hexagonal Ta<sub>5</sub>N<sub>6</sub> in No. 193, N-site Sb / r2SCAN / Bader charge on Sb: 0.24 e / μ(Sb): 0 Bohr magnetons / V<sub>rel</sub>: 13.6 Å^3 / shortest antimony-nitrogen distance: 2.40 Å / shortest antimony-tantalum distance: 2.64 Å
RuAl in Pm-3m, Sb migration by the vacancy mechanism, on Al's site, paired with a vacancy of Al / r2SCAN (remark: a structure wasn't relaxed in its final electronic state; in the lowest pair an atom of Ru has filled the Al vacancy and left its own site empty) / Q<sub>Bader</sub>(Sb), lowest-energy state: 0.31 e / magnetic moment of Sb in the lowest-energy state: 0 Bohr magnetons / ΔV<sub>rel</sub> (ground state): 4.8 Å^3 / shortest Sb–Ru interatomic distance in the most stable configuration: 2.59 Å / shortest Sb–Al interatomic distance in the most stable configuration: 3.00 Å
SiO<sub>2</sub>(101) (α-cristobalite, single SiOH: 4.9 nm⁻²), Sb atom (in I2Sb; bonded to 2 I, and to O of the surface) of the adsorbed product of the step O-H* + SbI3 → O-SbI2* + HI, surface coverage 0.61 nm⁻² / r2SCAN on r2SCAN+rVV10 geometries (remark: the product may have lower forms) / ground-state Bader charge of Sb: 1.49 e
Sb atom dissolved interstitially in amorphous TaB<sub>2</sub>, seeded in the largest open-volume sites and relaxed, site-averaged / r2SCAN (remark: a learned potential made the glass) / net atomic charge of Sb from Bader analysis, saddle point of the easiest hop: -0.07 e / V<sub>B</sub>(Sb) at the TS of the lowest-E<sub>a</sub> hop: 19.3 Å^3 / magnetic moment of Sb at the easiest hop's saddle: 0 Bohr magnetons / distance between Sb and the closest neighboring atom at the saddle point of the lowest-barrier jump: 2.24 Å